DFT results

According to r2SCAN+U, GaCrO3 in C2/m has a net magnetic moment μ of 0.00 Bohr magnetons per atom.
According to PBE, ThSiS in P4/nmm has a net magnetic moment μ of 0.00 Bohr magnetons per atom.
According to r2SCAN+U, MnHfO$_{3}$ in R3c, no. 161 has a density ρ of 7.76 g/cm3 and a decomposition energy ΔE$_{d}$ (compound minus competing phases) of 15 meV/atom.
At the r2SCAN level, Na2TlGaS4 in I-4 shows a density ρ of 3.68 g/cm3, a decomposition energy ΔE$_{d}$ (compound minus competing phases) of 2 meV/atom and a cohesive energy per atom of 3.27 eV per atom.
At the r2SCAN+U level, Cs$_{3}$CoO$_{3}$(O$_{2}$) in Immm, no. 71 shows a calculated E$_{g}$^dir of 0.58 eV.
According to r2SCAN+rVV10, Pt$_{2}$HfO$_{6}$ in P$\bar{3}$1m, no. 162 has a formation energy per atom of -1.66 eV per atom.
According to r2SCAN, Ra$_{2}$LuBiO$_{6}$ in Fm$\bar{3}$m, no. 225 has a reaction energy for O$_{2}$ evolution of 4.27 eV per molecule and a first-step weight loss due to O$_{2}$ release of 1.7 %.
At the r2SCAN level, LuNiAs in P6$_{3}$/mmc, no. 194 (spin polarization neglected) shows a compression modulus of 123 GPa.
At the r2SCAN level, VCr$_{2}$C$_{2}$ in Cmcm, no. 63 shows a net magnetic moment μ of 0.00 Bohr magnetons per atom.
According to r2SCAN, RbTcF$_{8}$ in I4mm, no. 107 has a net magnetic moment μ of 0.00 Bohr magnetons per atom.
According to r2SCAN+rVV10, Lu(OH)$_{2}$Cl in P2$_{1}$/m, no. 11 has a density ρ of 5.99 g/cm3, a decomposition energy ΔE$_{d}$ (compound minus competing phases) of -47 meV/atom and a cohesive energy per atom of 5.01 eV per atom.
At the r2SCAN+D4 level, N$_{2}$H$_{8}$S$_{2}$O$_{5}$ in P1, no. 1 shows a formation energy per atom of -0.75 eV per atom. In experiments on N2H8S2O5 (phase not stated), the formation enthalpy is -299.5 kcal/mol (298 K).
According to r2SCAN, W$_{2}$Ir$_{6}$B in P$\bar{3}$m1, no. 164 has a V/N of 13.9 Å3/atom.
At the r2SCAN+rVV10 level, Sb2S3 in Pnn2 shows a density ρ of 4.34 g/cm3, a decomposition energy ΔE$_{d}$ (compound minus competing phases) of 38 meV/atom and a cohesive energy per atom of 3.24 eV per atom. When Sb2S3 (Pnma) is measured, the cohesive energy is 3.12 eV per atom (heats of formation). When Sb2S3 (stibnite, Pnma) is measured, the density is 4.63 g/cm³ (calculated from X-ray cell).
At the HSE06 level, TlGaAlF$_{7}$ in C2/m, no. 12 shows a calculated E$_{g}$^dir of 5.73 eV.
According to r2SCAN, KBePO$_{4}$ in Pna2$_{1}$, no. 33 has a density ρ of 2.72 g/cm3, a decomposition energy ΔE$_{d}$ (compound minus competing phases) of -85 meV/atom and a cohesive energy per atom of 5.47 eV per atom.
According to PBEsol+DMFT at 600 K, Sr2PbO4-type Mn$_{2}$GeO$_{4}$ has a magnetic-ion character at the poorer band edge in DMFT, set to 0 if gapless or if a wide band determines the gap of 0.0 %.
According to r2SCAN+rVV10, RbMo₃S₃ in P6₃/m has a V/N of 21.8 Å3/atom.
According to PBEsol, Sc5Mg3Rh2Cd2 in F-43m has a formation energy per atom of -0.45 eV per atom.
According to r2SCAN, BaBe$_{2}$P$_{2}$ in I4/mmm, no. 139 has a density ρ of 3.99 g/cm3 and a cohesive energy per atom of 4.14 eV per atom.
At the PBE level, Ta3Ir7Cu10 in P4/mmm shows a density ρ of 15.31 g/cm3, a decomposition energy ΔE$_{d}$ (compound minus competing phases) of 46 meV/atom, a cohesive energy per atom of 5.84 eV per atom and a total density of states (TDOS) at E$_{F}$ of 0.38 per eV per atom.
According to an optimally tuned hybrid, matteuccite (NaHSO$_{4}$·H$_{2}$O) has a calculated band gap of 10.47 eV.
According to r2SCAN, Pb2MgF6 in Fmm2 has a V/N of 13.6 Å3/atom.
According to PBEsol, NaAlO$_{2}$ in Pna2$_{1}$, no. 33 has a calculated band gap of 3.84 eV.